Computed values

At the DFT (r2SCAN) level, an O atom (bonded to 3 In and 1 Ga; 3.52 Å from the defect) at interstitial H (charge -1; as H on metal; nearest metals Ga at 1.6 Å, Zn at 2.0 Å, Zn at 2.4 Å, Ga at 3.1 Å and Zn at 3.1 Å) in a-InGaZnO$_4$ (cooling rate 3 K/ps) (remark: such values missed their lab check; a learned potential made the glass; usually not the lowest form at this charge) shows a ¹⁷O NMR quadrupolar coupling parameter C_Q of 3.11 MHz and an electric field gradient asymmetry parameter of 0.31.